First-principles data

Ru5Ir(10-10) surface (No. 189), d_slab = 16.2 Å by SCAN+rVV10 -> E_vac − E_F 4.50 eV
L12 FePd3(311) surface, d_slab = 3.5 Å by HSE03 (remark: doubtful: the cells may be in different spin or electronic states, so their differences needn't come from the stated change) -> E_vac − E_F 4.34 eV
Y2ScAu(100) surface (No. 44), d_slab = 3.6 Å by SCAN+rVV10 -> E_vac − E_F 3.07 eV
La3CoAl3Sn2(10-10) surface (No. 189), d_slab = 19.2 Å by LDA -> E_vac − E_F 3.36 eV
BaRhIn2(001) surface (No. 63), d_slab = 12.0 Å by PBEsol -> E_vac − E_F 3.70 eV
Sr2As(100) surface (No. 139), d_slab = 9.5 Å by BEEF-vdW -> E_vac − E_F 2.60 eV
Ru2Ir3Co2 (C2/m), (100) surface, 4.3 Å film by r²SCAN -> E_vac − E_F 4.67 eV
Ag5Al, film with its surfaces parallel to the (10-10) planes, ~9 Å thick ({11-20} of the parent hexagonal lattice), outermost Ag replaced by Au by vdW-DF-C09 -> E_vac − E_F 4.96 eV
YIn6, film with its surfaces parallel to the (100) planes, ≈10 Å thick, In → Ga substitution at the outermost In sites by r²SCAN -> E_vac − E_F 4.06 eV
Sc2NiIn (P4/mmm), (110) surface, 11.2 Å film by LDA -> E_vac − E_F 3.93 eV
BaRh4Sn6(001) surface (No. 121), d_slab = 4.8 Å by r2SCAN+SOC -> E_vac − E_F 4.59 eV
TiWO3(100) surface (No. 12), d_slab = 10.4 Å by HSE06 -> E_vac − E_F 3.77 eV
Ba2AuCu, film with its surfaces parallel to the (11-20) planes, ~9 Å thick by PBEsol -> E_vac − E_F 2.64 eV
ScZrGe (P4/nmm), (001) surface, 7.5 Å film by PBEsol -> E_vac − E_F 3.06 eV
RhNi3Al4 (P4/mmm), (110) surface, 8.2 Å film by r²SCAN -> E_vac − E_F 4.82 eV
NiAgZn4, film with its surfaces parallel to the (100) planes, thickness ≈ 13 Å, indexed as {001} in the underlying tetragonal cell, Li substituted for the outermost Zn by HSE06 (remark: doubtful) -> E_vac − E_F 2.96 eV
ScRu2Bi, (110) film, about 9 Å thick, with Os for the outermost Ru by PBEsol -> E_vac − E_F 4.08 eV
MnN (I4/m), (110) surface, 5.3 Å film by HSE12 -> E_vac − E_F 5.46 eV
Mg5Cu, film with its surfaces parallel to the (10-10) planes, ~9 Å thick ({11-20} of the parent hexagonal lattice), outermost Mg replaced by Zn by PBEsol -> E_vac − E_F 4.14 eV
Au2Ag7Ga2 (C2/m), (010) surface, 4.0 Å film by HSEsol -> E_vac − E_F 4.23 eV
La6P5S (C2/m), (010) surface, 18.9 Å film by SOGGA -> E_vac − E_F 2.99 eV
ZrTiSn, film with its surfaces parallel to the (001) planes, ~8 Å thick, indexed on the ordered crystal's axes by HSE06 (remark: doubtful: this k-mesh is coarse for a metal) -> E_vac − E_F 3.19 eV
Ti2VC3(100) surface (No. 139), d_slab = 4.5 Å by MGGAC -> E_vac − E_F 4.17 eV
W5Mo4, (100) film, about 9 Å thick by HSE06 -> E_vac − E_F 3.93 eV